DFT results

We ran DFT-LDA on a neutral As antisite on the Sb site (site 1 of 3) in As3Ga5InSb3 (Pmm2) (relative to the pure elements, supercell of 24 atoms) (remark: doubtful: it includes the strain energy of another functional's geometry) and found that its formation energy is -0.31 eV.

When the (100) surface of IrSiTe (P21/c) (17.3 Å film) is calculated with WC (remark: doubtful: it includes the strain energy of another functional's geometry), the surface energy is 0.91 J/m².